Simulation summary

Within HSE, Ag on Ga's site in zinc-blende GaAs in F-43m (charge -1, spin 1/2, about C1 symmetry, nucleus: As with 3 Ga at 2.42 to 2.44 Å and 1 Ag at 2.55 Å, with the most spin) (remark: sensitive to the k-mesh; the isotropic part lacks core polarization; in a test radical the isotropic part was over 25% off the all-electron value) is found to have an isotropic ⁷⁵As hyperfine coupling a of 150 MHz and an axial ⁷⁵As hyperfine coupling b (A∥ = a + 2b) of 109 MHz.